First-principles data

freestanding Hf0.5Zr0.5O2 membrane with (111) faces and 4 cation layers, derived from the polar oIII polymorph (Pca2_1), polar axis c, Hf and Zr in alternate planes, with 1 × (F⁻ added on the positive face and O replaced by F on the negative face) per 45 Å² cell | r²SCAN+rVV10 (remark: not checked against measurements) | surface stress along the cell's 7.14 Å edge (positive if tensile): 4.59 N/m | surface stress perpendicular to the cell's 7.14 Å edge (positive if tensile): 3.15 N/m | magnitude of the shear surface stress along the cell's 7.14 Å edge: 0.18 N/m